First-principles data

r2SCAN+rVV10 run on hexagonal LaCu2Al3 (space group P6/mmm, #191) finished: average DOS within approximately ±0.4 eV of the Fermi level = 0.289 states/eV per atom
HSE06 run on orthorhombic IrIn3 (space group Pnma, #62), (100) face, 3.7 Å film finished: average DOS within approximately ±0.4 eV of the Fermi level = 0.382 states/eV per atom
r2SCAN+SOC run on hcp Ag (space group P63/mmc), Na substituting for Ag, 1 in 36 finished: average DOS within approximately ±0.4 eV of the Fermi level = 0.264 states/eV per atom
SOGGA11 run on tetragonal Pd9Ni2Te (space group P4/mmm, #123) finished: average DOS within approximately ±0.4 eV of the Fermi level = 1.416 states/eV per atom, spin polarization ratio near the Fermi energy = -29.01 %, largest atomic spin magnetic moment = 0.729 Bohr magnetons
HSE06 run on cubic Cu3AsS4 (space group P-43m, #215), neutral Zn_i, 32-atom cell (remark: doubtful: a label or description may not fit the structure that was computed) finished: average DOS within approximately ±0.4 eV of the Fermi level = 0.150 states/eV per atom
HSE06 run on MoSi2-type Ti2Pd (space group I4/mmm, #139), Al_Ti, 1 in 18 finished: average DOS within approximately ±0.4 eV of the Fermi level = 0.539 states/eV per atom
r2SCAN+SOC run on MgZn2-type Na2Ba, neutral N_i, 36-atom cell finished: average DOS within approximately ±0.4 eV of the Fermi level = 0.762 states/eV per atom
HSE06 run on orthorhombic La2Pd4GaAs3 (space group C222, #21), Au_Pd (site 3 of 3), 1 in 12 finished: average DOS within approximately ±0.4 eV of the Fermi level = 0.344 states/eV per atom
mBEEF run on monoclinic TiNi3Si4 (space group Pm, #6) finished: average DOS within approximately ±0.4 eV of the Fermi level = 0.491 states/eV per atom
rev-vdW-DF2 run on hexagonal Hf3Zr3GaSb2 (space group P-62m, #189) finished: average DOS within approximately ±0.4 eV of the Fermi level = 0.418 states/eV per atom
vdW-DF-cx run on Ca2Cu7Al3 (space group P2/m), neutral Al-on-Cu antisite (site 1 of 5), 24-atom cell finished: average DOS within approximately ±0.4 eV of the Fermi level = 0.431 states/eV per atom
HSE06 run on LaTi14Se12 (space group Cm) finished: average DOS within approximately ±0.4 eV of the Fermi level = 0.529 states/eV per atom